Computed values

At the r²SCAN level, ordered Mg₀.₄Cd₀.₂Zn₀.₄Se (space group #44) shows an E_form of -1.1 eV/atom. At the HSE level, Ca3MgTe4 (space group Cmmm) shows an E_form of -1.6 eV/atom.